First-principles data

| Formula | Space group | Theory | Remark | Result |
|---|---|---|---|---|
| monoclinic PbSn4ZnSe6 | P2/m | optB88-vdW | - | average volume per atom 27.7 Å³ per atom |
| rhombohedral TiZrSnS6 | R3 | r2SCAN+rVV10 | - | heat of formation -1.28 eV atom⁻¹ |
| hexagonal TaW3S8 | P-6m2 | GFN1-xTB (tight binding) | doubtful: it relaxed to a cell whose proportions differ from the given one's by over 8% | electronic DOS in a window of about ±0.4 eV centered on the Fermi energy 0.287 states/eV per atom; VRH shear modulus G 29.96 GPa; E_Hill 77.46 GPa; stiffness matrix element C11 190.8 GPa; stiffness matrix element C12 42.97 GPa; stiffness matrix element C13 14.37 GPa |
| monoclinic Ga4AlBP4Sb2 | Cm | SevenNet-l3i5 (machine-learned potential) | - | average volume per atom 21.4 Å³ per atom |